{"formula": "tetragonal ZnPt2Fe", "sg": "P4/mmm", "case": "+1.2% (001) biaxial strain", "xc": "SOGGA", "net moment [μB per atom]": 0.87}
{"formula": "rhombohedral Ta2TiNb2C5", "sg": "R3m", "xc": "SevenNet-l3i5 (machine-learned potential)", "shear modulus (Hill average) [GPa]": 164.5, "Young's modulus (Hill average) [GPa]": 415.0, "elastic constant C11 [GPa]": 502.6, "elastic constant C12 [GPa]": 170.6, "elastic constant C13 [GPa]": 203.7, "elastic constant C33 [GPa]": 450.3}
{"formula": "monoclinic AlB2N3", "sg": "C2/m", "case": "P = 1.5 GPa", "xc": "rev-vdW-DF2", "volume [Å³ per atom]": 9.9}
{"formula": "tetragonal AlGa3In4As8", "sg": "P-4m2", "xc": "DFT (PBEsol)", "remark": "doubtful", "reflectance at 589 nm [%]": 41.04, "refractive index at 589 nm": 4.217, "extinction coefficient at 589 nm": 1.180, "refractive index at 193 nm": 0.928}
{"formula": "orthorhombic MoW5Ta6", "sg": "Immm", "xc": "EAM (force field)", "bulk modulus [GPa]": 238}
{"formula": "Sn2As2Te5", "sg": "P-3m1", "xc": "r2SCAN+rVV10", "lattice constant a [Å]": 4.234, "lattice constant c [Å]": 17.24, "density [g/cm³]": 6.360, "mean distance to the nearest neighbour [Å]": 2.981, "shortest distance from As to its first shell of neighbours [Å]": 2.853, "longest distance from As to its first shell of neighbours [Å]": 3.045}
{"formula": "monoclinic SnPb2CdTe3S", "sg": "Pm", "xc": "PET-MAD-S 1.6 (machine-learned potential)", "bulk modulus [GPa]": 35}
{"formula": "Ag4Cl2IBr", "sg": "I-4", "xc": "AM05", "hole mass (harmonic mean over directions) [m_e]": 0.655}
{"formula": "MnCu4Cd5", "sg": "P4/mmm", "xc": "DFT (PBEsol)", "density of states within about 0.2 eV of the Fermi level [states/eV per atom]": 0.391, "largest spin moment on one atom [μB]": 3.550, "orbital moment of the most magnetic element [μB]": 0.008}
{"formula": "monoclinic B7N2P2As3", "sg": "Cm", "xc": "N12", "calculated band gap [eV]": 0.71}
{"formula": "cubic PbNiLuLi", "sg": "F-43m", "case": "+1.5% (001) biaxial strain, out-of-plane dimension fixed", "xc": "MS-B86bl", "energy relative to the unstrained cell [meV/atom]": 3.757, "mean in-plane stress, positive in tension [GPa]": 2.900}
{"formula": "RbMgCrCl6", "sg": "P312", "case": "on the lattice of RbMgCrBr6", "xc": "hybrid DFT (HSE06)", "calculated band gap [eV]": 4.00}
{"formula": "monoclinic TeSO4", "sg": "C2/c", "xc": "r2SCAN+D3(BJ)", "volume [Å³ per atom]": 18.6}
{"formula": "tetragonal NpSi3", "sg": "P4/mmm", "xc": "DFT (r2SCAN)", "volume [Å³ per atom]": 16.4}
{"formula": "monoclinic Cr5Te6Se2", "sg": "C2/m", "xc": "PBEsol+DMFT", "largest lasting moment of a d shell in the paramagnet [μB]": 3.182, "largest instantaneous moment of a d shell [μB]": 3.430}
{"formula": "monoclinic VNiO4", "sg": "P2/c", "case": "P = 3 GPa", "xc": "WC", "density of states within about 0.4 eV of the Fermi level [states/eV per atom]": 0.418, "spin polarisation near the Fermi level [%]": 40.11, "largest spin moment on one atom [μB]": 0.690}
{"formula": "CoCuIn", "sg": "I4mm", "xc": "MACE-MPA-0 (machine-learned potential)", "remark": "without LO-TO splitting", "top optical phonon [cm⁻¹]": 178}
{"formula": "Mn3Co3Al5Ge", "sg": "Cmm2", "xc": "DFT (r2SCAN)", "volume [Å³ per atom]": 12.5}
{"formula": "Bi2Sb4SeTe8", "sg": "P3m1", "case": "+2.25% shear strain between [1-100] and [11-20]", "xc": "rev-vdW-DF2", "remark": "doubtful: the gap is so narrow that the bands may be crossed or inverted", "calculated smallest direct gap [eV]": 0.071}
{"formula": "AgPAsN", "sg": "C2", "case": "C2 order with 36% unlike pairs", "xc": "DFT (r2SCAN)", "density [g/cm³]": 5.208, "mean distance to the nearest neighbour [Å]": 2.032, "lattice constant a [Å]": 6.777, "lattice constant b [Å]": 7.748, "lattice constant c [Å]": 11.07, "β of the conventional cell [°]": 92.08}
{"formula": "PbB2HfO6", "sg": "R-3", "xc": "MACE-MPA-0 (machine-learned potential)", "bulk modulus [GPa]": 105}
{"formula": "orthorhombic Co2Ru2NbTi", "sg": "Imm2", "case": "+2.25% (010) biaxial strain, out-of-plane dimension fixed", "xc": "DFT (PBEsol)", "density of states within about 0.2 eV of the Fermi level [states/eV per atom]": 1.283, "energy relative to the unstrained cell [meV/atom]": 22.67, "mean in-plane stress, positive in tension [GPa]": 11.28}
{"formula": "orthorhombic Ti4Bi2NaTlO12", "sg": "Amm2", "xc": "DFT (r2SCAN)", "energy of formation [eV per atom]": -2.56}
{"formula": "monoclinic Cu2SiS3", "sg": "Cm", "xc": "PET-MAD-S 1.6 (machine-learned potential)", "volume [Å³ per atom]": 17.6}
{"formula": "triclinic ordered SnS1.5Se0.5", "sg": "P-1", "case": "-3.6% (001) biaxial strain, out-of-plane dimension fixed", "xc": "PBEsol0", "calculated smallest direct gap [eV]": 1.937}
{"formula": "PdAlCl6", "sg": "P-1", "case": "on the lattice of PdGaCl6", "xc": "DFT (r2SCAN)", "mean distance to the nearest neighbour [Å]": 2.321, "mean distance from the Al site to its 6 nearest neighbours [Å]": 2.345}
{"formula": "orthorhombic Sn2Mn3", "sg": "Pnma", "case": "-0.75% (001) biaxial strain", "xc": "HSE12", "remark": "doubtful", "volume [Å³ per atom]": 20.9}
{"formula": "trigonal FeRuSrO6", "sg": "P-31m", "xc": "DFT (PBEsol)", "remark": "not the ground state", "net moment [μB per atom]": 0.31}
{"formula": "orthorhombic MnCdSSe", "sg": "Pmm2", "case": "non-spin-polarized", "xc": "DFT (PBEsol)", "volume [Å³ per atom]": 20.6}
{"formula": "Be2Si2P3As", "sg": "Pm", "case": "P1 order with 50% unlike pairs", "xc": "DFT (r2SCAN)", "remark": "doubtful: the gap is so narrow that the bands may be inverted", "hole mass (harmonic mean over directions) [m_e]": 0.322}
{"formula": "hexagonal GaW2C", "sg": "P63/mmc", "case": "fixed Cr2GaC cell", "xc": "optB88-vdW", "density of states within about 0.2 eV of the Fermi level [states/eV per atom]": 0.458}
{"formula": "trigonal Ni8Co2MnFe", "sg": "P-31m", "xc": "DFT (r2SCAN)", "net moment [μB per atom]": 1.30}